DFT results

chlorine at the Σ11 (113)[1-10] symmetric tilt boundary of body-centered cubic W (areal solute density 1/1.00 nm⁻²) was studied in RPBE (remark: the same calculation in r2SCAN missed its lab check), where its lowest segregation energy, referenced to a substitutional site in bulk W (negative values favour segregation) equals -2.80 eV.